DFT results

Crystal; Case; Theory; Remark; ΔBE(Ga 2p) relative to the Ga mean in the defect-free film [eV]
amorphous InGaZnO4 of low density (5.24 g/cm³); "Ga atom (neighbours O at 1.81, 1.83, 1.84 and 1.90 Å; nearest metal Zn at 2.74 Å), defect-free, quenched sample 4"; r²SCAN ΔSCF; "not checked against measurements; a learned potential made the glass"; -0.35